Simulation summary

When CO₂ on clean TiN(100) (non-dissociative adsorption, θ = 0.86 nm⁻²) is calculated with rev-vdW-DF2, the shortest C(adsorbate)-N(surface) bond length is 1.41 Å.